Computed values

r²SCAN+rVV10 gives Na2CaPuCl8 in P2/m, monoclinic a net spin moment of 0.33 μB/atom.
r²SCAN gives CrNi2Zn in P4/mmm a net spin moment of 0.00 μB/atom.